Simulation summary

Ge vacancy near the Si(001)/pseudomorphic Ge interface, Δz = 8.0 Å into Ge from interface 1, site with coordination 4 (all Ge) by HISS (remark: one site in one model; shallow levels aren't counted) => equilibrium trap charge state with EF at Ev of Ge 0.00 e, stable charge state with the Fermi level at the conduction band minimum of Ge -2 e